HISS predicts that V_O near the SiO2/Al0.25Ga0.75N interface on the polar faces of Al0.25Ga0.75N (4.7 Å into the amorphous SiO2 from interface 2, the N face, (000-1), of Al0.25Ga0.75N against SiO2, at a site bonded to 2 Si, Fermi level at the VBM of Al0.25Ga0.75N, against O2 molecules) (remark: one site in one model; its rebonding leaves an atom further out short of a bond; not checked against measurements) has a formation energy of the defect with charge q = +2 of 1.84 eV and a formation energy of the defect with charge q = +1 of 4.57 eV.
r2SCAN+rVV10//rev-vdW-DF2 predicts that CH3C(C)NC(CH2)NC(CH2)CH2 adsorbed on Al/Cu-terminated η2-CuAl(001) (axes b < c < a) (remark: the same calculation in rev-vdW-DF2 missed its lab check) has an E_form (ref. CH4(g), NH3(g), H2(g)) of 9.78 eV.
HSE predicts that near-interface O vacancy in Al2SiO5/GaN(0001) (4.0 Å into the amorphous Al2SiO5 from interface 1, the Ga face, (0001), of GaN against Al2SiO5, at a site bonded to 2 Al + 1 Si, Fermi level at the VBM of GaN, against O2 molecules) (remark: one site in one model; a nearby site is lower; a lower state of another sort isn't counted; not checked against measurements) has a formation energy of the defect with charge q = 0 of 6.00 eV.
optB88-vdW//rev-vdW-DF2 predicts that CH2CH2OH on O-precovered Ru(0001) (9.8 O/nm²) (1.02 nm² cell) (remark: the same calculation in rev-vdW-DF2 missed its lab check on clean surfaces) has an E_form (ref. CH4(g), H2O(g), H2(g)) of 1.29 eV and a ΔE_ads relative to the clean surface (positive = weaker adsorption) of 0.07 eV.